First-principles data

## near-interface O vacancy plus N at the 4H-SiC(0001)/Al2O3 interface, depth 0.8 Å from interface 1 into amorphous Al2O3, 4H-SiC Si face (0001)
DFT (r2SCAN) results
remark: one site in one model; includes a wider rearrangement of the stack; not checked against measurements
binding energy (positive if bound) relative to a free N atom (charge 0 before and after): 5.90 eV
binding energy (positive if bound) relative to a free N atom (Fermi level at mid-gap of 4H-SiC): 6.63 eV
binding energy (positive if bound) relative to a free N atom (Fermi level at the CBM of 4H-SiC): 7.93 eV

## defect complex of an oxygen vacancy and an added nitrogen atom near the a-Al2O3/a-InGaZnO4 heterointerface, 2.4 Å from interface 1 on the amorphous InGaZnO4 side
hybrid DFT (HSE06) results
remark: one site in one model; a nearby site is lower; a lower state of another sort isn't counted; a lower structure may be missing; includes a wider rearrangement of the stack; not checked against measurements
binding energy (positive if bound) relative to a free N atom (Fermi level at the VBM of amorphous InGaZnO4): 10.10 eV
binding energy (positive if bound) relative to a free N atom (Fermi level at mid-gap of amorphous InGaZnO4): 6.16 eV

## defect complex of an oxygen vacancy and an added nitrogen atom near the a-SiO2/a-InGaZnO4 heterointerface, 6.3 Å from interface 2 on the amorphous InGaZnO4 side
hybrid DFT (HSE06) results
remark: one site in one model; not checked against measurements
binding energy (positive if bound) relative to a free N atom (charge 0 before and after): 3.73 eV

## defect complex of an oxygen vacancy and an added nitrogen atom near the a-La2O3/a-HfO2 heterointerface, 0.5 Å from interface 1 on the amorphous HfO2 side
HISS results
remark: one site in one model; a lower structure may be missing; not checked against measurements
binding energy (positive if bound) relative to a free N atom (Fermi level at mid-gap of amorphous La2O3): 3.64 eV